First-principles data

Within DFT-r2SCAN, an O atom (bonded to 3 Ga; 1.69 Å from the defect) at an O vacancy with one H 4.0 Å away (charge +1; as H on metal; the missing O was bonded to 3 Ga; the metals nearest to the vacant site are Ga at 1.7 Å, Ga at 2.1 Å, Ga at 2.4 Å, Ga at 3.0 Å and Ga at 3.4 Å) in amorphous GaZnO_x (Ga/Zn = 5/1) (remark: not checked against measurements; a learned potential made the glass; includes a lasting rearrangement of the glass; without the cell's charged background, about 0.2 eV higher per unit of positive charge; with the core hole its sign may differ) is found to have an O 1s binding energy shift in the initial-state approximation, relative to the O mean in the pristine film of 1.40 eV and an initial-state O 1s core-level binding energy shift relative to the same atom in the defect-free structure of 0.91 eV.
Within PBEsol on rescaled r2SCAN geometries, one additional C atom incorporated in an amorphous Ti35Al15N50 matrix (one amorphous cell, bottleneck saddle of the minimum-barrier percolation path, N 1.90 Å, Ti 1.94 Å, Ti 2.15 Å, Ti 2.19 Å nearby, zero-point energy excluded) (remark: not checked against measurements; the glass itself settled at a site, which makes this unsure; for H in metallic glasses such barriers are mostly above the measured ones; a learned potential made the glass) is found to have a diffusion barrier of 3.20 eV.
Within r2SCAN+rVV10, the band of the torsion of CH3 bonded to N (one mode per cell) at the reacting site after the step Hf(NMe2)4 → Hf(NMe2)3* + NMe2* on bare GaN(10-10) surface (lateral cell size 1.0 nm²) (remark: the product may have lower forms) is found to have an assigned motion's contribution to the vibrational band of 69 %.
An In atom (neighbours O at 2.09, 2.13, 2.14, 2.21, 2.22 and 2.51 Å; nearest metal Zn at 2.89 Å; 5.32 Å from the defect) at an O vacancy holding one H (charge 0; as H on metal; the missing O was bonded to 2 In and 1 Ga; nearest metals Ga at 1.6 Å, In at 1.7 Å, Ga at 3.3 Å, In at 3.4 Å and Zn at 3.5 Å) in a-InGaZnO (In:Ga:Zn = 2:1:2) was studied in HSE06 on r2SCAN geometries (remark: a learned potential made the glass; it may ionize in a larger cell; this form is never the stable one in HSE06), where its Ns↑ − Ns↓ in the atom's PAW sphere equals 0.003 electrons, its l = 1 projected spin population in the atom's PAW augmentation sphere equals 0.001 electrons and its d spin density integrated over the atom's PAW sphere equals 0.000 electrons.
An O atom (bonded to 1 In, 1 Ga and 2 Zn; 2.79 Å from the defect) at interstitial H (charge -1; as H on metal; nearest metals Zn at 1.6 Å, Zn at 1.8 Å, Ga at 2.5 Å, Zn at 3.1 Å and In at 3.2 Å) in a-InGaZnO (In:Ga:Zn = 1:3:6) was studied in LAK on r2SCAN geometries (remark: such values missed their lab check; a learned potential made the glass; usually not the lowest form at this charge), where its C_Q(¹⁷O) equals 1.48 MHz.
Pd on Sn's site in rutile SnO2 (space group P42/mnm) (in its lowest form at each charge) was studied in DD-r2SCAN (remark: the supercell may bias an open shell's anisotropy; not checked against measurements), where its lowest of the three principal elastic dipole components, charge +1, Fermi level pinned to the VBM (positive = lattice dilation) equals -8.4 eV, its elastic dipole P_mid (intermediate eigenvalue, positive for outward expansion of the crystal), charge +1, EF = VBM equals -3.4 eV and its largest elastic dipole eigenvalue at charge +1, Fermi energy at the valence-band maximum (positive if the lattice expands) equals -2.1 eV.
A S substitutional on O (SO) in baddeleyite (ZrO2) (charge -1, spin 1/2, on the O site with 3 Zr at a mean 2.09 Å, about C1 symmetry, nucleus: Zr with 7 O at 2.07 to 2.28 Å, 3.17 Å from the atom with the most spin) was studied in PBEsol on HSE06 geometries, where its net spin within the atom's Voronoi cell equals 0.150 electrons.
A Pb substitutional on Zn (PbZn) in zincblende ZnS (global-minimum configuration found for each charge state) was studied in DFT-r2SCAN (remark: not checked against measurements), where its isotropic elastic dipole in charge state +2 with the Fermi level at the VBM (positive for lattice expansion) equals 11.6 eV.